Computed values

Compound & Space group & Theory & Remark & Result \\
\hline
triclinic Ag$_{4}$S$_{3}$O$_{3}$ & P1, no. 1 & HSE06 & doubtful & m$_{h}$* (harmonic average over directions) 1.668 m₀ \\
monoclinic InZnTlI$_{2}$Br$_{4}$ & C2, no. 5 & TM & doubtful: the cell isn't fully relaxed & m$_{h}$* (harmonic average over directions) 0.766 m₀ \\
rhombohedral AuRb$_{2}$F & R$\bar{3}$m, no. 166 & SG4 & - & m$_{h}$* (harmonic average over directions) 1.870 m₀ \\
monoclinic V$_{2}$GaCrO$_{8}$ & C2/m, no. 12 & HSE06 & doubtful & m$_{h}$* (harmonic average over directions) 3.484 m₀ \\
orthorhombic GaIn$_{2}$PAs$_{2}$ & Imm2, no. 44 & mTASK & - & m$_{h}$* (harmonic average over directions) 0.151 m₀ \\
rhombohedral KN$_{3}$ & R$\bar{3}$m, no. 166 & MVS & - & m$_{h}$* (harmonic average over directions) 2.516 m₀ \\
HfZrTiSe6 & P312 & r²SCAN & - & m$_{h}$* (harmonic average over directions) 0.228 m₀ \\
NaPdO6Br & P312 & LDA & doubtful & m$_{h}$* (harmonic average over directions) 3.838 m₀ \\
Sr4GeTeI2 & P2/m & HSE06 & doubtful & m$_{h}$* (harmonic average over directions) 0.465 m₀ \\
trigonal AgScSe$_{2}$ & P3m1, no. 156 & r²SCAN & - & m$_{h}$* (harmonic average over directions) 0.359 m₀ \\
trigonal GaMnInF$_{6}$ & P312, no. 149 & r²SCAN & - & m$_{h}$* (harmonic average over directions) 2.821 m₀; maximum site-projected spin moment 4.437 μB \\
tetragonal CdBeRb$_{2}$As$_{2}$ & P$\bar{4}$m2, no. 115 & PBEsol+SOC & doubtful: the gap is so narrow that the bands may be inverted & m$_{h}$* (harmonic average over directions) 0.363 m₀ \\
orthorhombic ordered Hg$_{0.4}$Zn$_{0.6}$S$_{0.8}$Se$_{0.2}$ & Imm2, no. 44 & r²SCAN & - & m$_{h}$* (harmonic average over directions) 0.282 m₀ \\
YGaN2 & P-4m2 & PBEsol & - & m$_{h}$* (harmonic average over directions) 1.358 m₀; G$_{VRH}$ 32.59 GPa; Hill Young's modulus E$_{H}$ 90.58 GPa; C11 224.6 GPa; C12 67.35 GPa \\
CsSnCl2Br & Cm & PBEsol & - & m$_{h}$* (harmonic average over directions) 0.239 m₀; G$_{VRH}$ 5.00 GPa; Hill Young's modulus E$_{H}$ 13.41 GPa; Voigt-Reuss-Hill Poisson ratio ν$_{VRH}$ 0.341; speed of sound (longitudinal, polycrystalline) 2.358 km/s \\
orthorhombic AgBTeSe & I2$_{1}$2$_{1}$2$_{1}$, no. 24 & OFR2 & doubtful & m$_{h}$* (harmonic average over directions) 0.653 m₀ \\
AgSbO2 & Pnma & r²SCAN & - & m$_{h}$* (harmonic average over directions) 1.052 m₀; G$_{VRH}$ 11.82 GPa; Hill Young's modulus E$_{H}$ 29.39 GPa; Voigt-Reuss-Hill Poisson ratio ν$_{VRH}$ 0.243; speed of sound (longitudinal, polycrystalline) 2.326 km/s \\
Ti2Pt2InSb & I-42d & PBEsol & - & m$_{h}$* (harmonic average over directions) 0.785 m₀; G$_{VRH}$ 56.61 GPa; Hill Young's modulus E$_{H}$ 150.6 GPa; C11 209.8 GPa; C12 117.1 GPa; C13 117.4 GPa \\
orthorhombic AlGa$_{2}$As$_{3}$ & C222, no. 21 & TASK & - & m$_{h}$* (harmonic average over directions) 0.205 m₀ \\
monoclinic ordered Mg$_{0.5}$Hg$_{0.5}$S & C2/m, no. 12 & PBEsol & doubtful & m$_{h}$* (harmonic average over directions) 0.661 m₀ \\
orthorhombic B$_{4}$PAsSb$_{2}$ & Amm2, no. 38 & LDA & - & m$_{h}$* (harmonic average over directions) 0.234 m₀ \\
monoclinic Sn$_{2}$OBr$_{2}$ & C2/m, no. 12 & optB86b-vdW & - & m$_{h}$* (harmonic average over directions) 0.709 m₀ \\
orthorhombic CaKClBr$_{2}$ & Cmcm, no. 63 & LDA & - & m$_{h}$* (harmonic average over directions) 1.147 m₀; G$_{VRH}$ 13.55 GPa; Hill Young's modulus E$_{H}$ 34.99 GPa; Voigt-Reuss-Hill Poisson ratio ν$_{VRH}$ 0.291; speed of sound (longitudinal, polycrystalline) 3.767 km/s; v$_{t}$ (polycrystal) 2.043 km/s \\
RbNa2BiBr6 & R3 & TASK & - & m$_{h}$* (harmonic average over directions) 3.934 m₀ \\
AsSb3STe5 & R3m & optB88-vdW & doubtful: the gap is so narrow that the bands may be inverted & m$_{h}$* (harmonic average over directions) 0.130 m₀ \\
BaSr4Te5 & C2/m & AM05 & - & m$_{h}$* (harmonic average over directions) 0.340 m₀ \\
monoclinic Sc$_{3}$BrCl$_{2}$I$_{6}$ & Cm, no. 8 & rVV10 & doubtful & m$_{h}$* (harmonic average over directions) 1.893 m₀ \\
KPbIrH6 & P3m1 & r²SCAN & - & m$_{h}$* (harmonic average over directions) 2.153 m₀ \\
orthorhombic OsSb$_{4}$ & C222$_{1}$, no. 20 & LDA & doubtful: the gap is so narrow that the bands may be inverted & m$_{h}$* (harmonic average over directions) 0.665 m₀ \\
monoclinic ZnMgCdTe$_{3}$ & Cc, no. 9 & r²SCAN & - & m$_{h}$* (harmonic average over directions) 0.298 m₀; maximum zone-centre phonon frequency ω$_{max}$ of the modelled cell 258.7 cm⁻¹; formation energy referenced to the Cc phases of CdZn$_{2}$Te$_{3}$ and CdMg$_{2}$Te$_{3}$ 5.324 meV per atom \\
CsBiS2 & R-3m & TASK & - & m$_{h}$* (harmonic average over directions) 1.018 m₀ \\
InPO4 & F-43m & LDA & doubtful & m$_{h}$* (harmonic average over directions) 4.008 m₀ \\